At the r²SCAN level, NbWGe in P-62m shows a bulk resistivity at room temperature of 87 μΩ cm.